According to r2SCAN, the Ca-Ag-Zn compound Ca4AgZn3 in R-3m, no. 166 has a mean imaginary dielectric constant ε₂ due to interband transitions at wavelengths of 800 to 2500 nm of 11. At the r2SCAN+rVV10 level, Th(NO3)2(OH)2·2H2O in C2/c, no. 15 shows an electron effective mass along b of 4.6 mₑ, a conduction-band effective mass at 2° from the normal to the (001) plane of 5.5 mₑ and an effective electron mass at 2° to the a direction of 14 mₑ. According to r2SCAN, the Ti-V-Fe compound Ti5VFe4 in P4/mmm, no. 123 has an elastic constant C11 of 349 GPa, an elastic constant C12 of 76.2 GPa, an elastic constant C13 of 100 GPa, an elastic constant C33 of 341 GPa, an elastic constant C44 of 85.5 GPa and an elastic constant C66 of 78.6 GPa. According to r2SCAN, Zr6Ru5Ir in Immm has a real dielectric function ε1(633 nm) of 2.1 and an imaginary part of the relative permittivity at 633 nm of 20. According to r2SCAN, the magnesium rhodium antimonide Mg5Rh6Sb in Immm, no. 71 has a computed band gap including spin-orbit coupling of 0.00 eV. According to r2SCAN, the Ga-Bi compound Ga3Bi in P4mm, no. 99 has a C_abs/V of a small sphere in water (400–700 nm) of 6.2 μm²/μm³ and a C_abs/V of a small sphere in water (700–1350 nm) of 2.4 μm²/μm³. At the r2SCAN+U level, the zinc cobalt oxide ZnCoO3 in P-1, no. 2 shows an energy separation to the next valence band of the same spin of 0.24 eV. At the r2SCAN level, the indium tin sulfide In9Sn4S17 in Pbam, no. 55 shows an E_form of -0.65 eV atom⁻¹.